Simulation summary

According to HSE06-D3(BJ)//r2SCAN+rVV10 with a CCSD(T) cluster correction, the etch step (*O)2Si(OH)2 + H2O(g) + H2O(g) → (*O)Si(OH)3 + *OH + H2O(g) (H2O breaking the Si-O back bond, with a second H2O as the proton's relay; once the site has reacted with 1 H2O) on α-quartz SiO2(10-10) at 7.6 vicinal silanol groups/nm² (1.31 nm² supercell) (remark: not checked against measurements) has a combined adsorption energy E_ads of both molecules in the pre-reaction complex (negative if favourable) of -1.29 eV, an energy of the separated products relative to the separated reactants of 0.30 eV and a relative energy of the adsorbed product state (separated reactants = 0) of -0.11 eV.
According to RPBE//r2SCAN+rVV10, the etch step (*N)2Si(OH)2 + H2O(g) + NH3(g) → (*N)Si(OH)3 + *NH + NH3(g) (H2O breaking the Si-N back bond, with NH3 as the proton's relay; once the site has reacted with 1 H2O; the site also has a dative bond to *NH2) on NH2/NH-terminated β-Si3N4(0001) (6.0 and 6.0 nm⁻², respectively) (surface unit cell of 1.50 nm²) (remark: not checked against measurements) has a combined adsorption energy of the two reactant molecules before reaction (negative = exothermic) of -0.23 eV.